crystal	space group	method	result
chromium thiophosphate	P-1, #2	r2SCAN+rVV10	per-axis rms displacement of Cr atoms from equilibrium at 298 K 0.114 angstrom; per-axis rms displacement of P atoms from equilibrium at 298 K 0.115 angstrom; per-axis rms displacement of S atoms from equilibrium at 298 K 0.129 angstrom
beta-TaON	P21/c	r²SCAN	per-axis rms displacement of Ta atoms from equilibrium at 298 K 0.046 angstrom; per-axis rms displacement of O atoms from equilibrium at 298 K 0.067 angstrom; per-axis rms displacement of N atoms from equilibrium at 298 K 0.058 angstrom
KSrBe₂(BO₃)₂F	P6₃/m, #176	r²SCAN	per-axis rms displacement of K atoms from equilibrium at 298 K 0.110 angstrom; per-axis rms displacement of Sr atoms from equilibrium at 298 K 0.094 angstrom; per-axis rms displacement of Be atoms from equilibrium at 298 K 0.083 angstrom; per-axis rms displacement of B atoms from equilibrium at 298 K 0.078 angstrom; per-axis rms displacement of O atoms from equilibrium at 298 K 0.099 angstrom; per-axis rms displacement of F atoms from equilibrium at 298 K 0.121 angstrom
MgGa₂TeO₆	C2/c, #15	r²SCAN	per-axis rms displacement of Mg atoms from equilibrium at 298 K 0.082 angstrom; per-axis rms displacement of Ga atoms from equilibrium at 298 K 0.073 angstrom; per-axis rms displacement of Te atoms from equilibrium at 298 K 0.068 angstrom; per-axis rms displacement of O atoms from equilibrium at 298 K 0.086 angstrom